First-principles data

Formula, Space group, Functional, Result
C15H13FO2, P-1, r2SCAN+rVV10, average atomic basin volume of carbon from Bader analysis 9.9 Å3; average atomic basin volume of hydrogen from Bader analysis 6.1 Å3; average atomic basin volume of oxygen from Bader analysis 16.4 Å3; average atomic basin volume of fluorine from Bader analysis 14.7 Å3
Y2MgZrO, P4/mmm, DFT-r2SCAN, average atomic basin volume of yttrium from Bader analysis 20.4 Å3; average atomic basin volume of magnesium from Bader analysis 14.2 Å3; average atomic basin volume of zirconium from Bader analysis 37.6 Å3; average atomic basin volume of oxygen from Bader analysis 12.3 Å3